Calculated properties

C16H8Te3 (P212121) was studied in DFT (LDA), where its formation energy from the elements equals 0.24 eV per atom.

Within PET-OMat-S (machine-learned potential), V3MoCo3Al (P-6m2, hexagonal) is found to have a cell volume per atom of 12.7 Å³/atom.

DyNiSb (P42/mmc, tetragonal) was studied in DFT-PBEsol, where its crystallographic density D_x equals 8.767 g/cc and its ⟨d_NN⟩ equals 2.768 Å.

Within DFT-HSE06, LuS2 (C2/m, monoclinic) is found to have a computed bandgap of 2.92 eV.

Ag3NbS3Se (R3m) was studied in PET-OMat-S (machine-learned potential), where its softest optical mode frequency at q = 0 (negative if unstable) equals 45.63 cm-1.

C7H6N4S (P-1, triclinic) was studied in DFT (LDA), where its computed bandgap equals 1.95 eV.

Cs2N3I (P4/mbm) was studied in TASK (remark: doubtful), where its directionally averaged hole effective mass (harmonic mean) equals 5.489 mₑ.

C12H9NOS2 (P21/c, monoclinic) was studied in rVV10 (remark: doubtful: the cell isn't fully relaxed), where its electron effective mass m* equals 3.48 mₑ.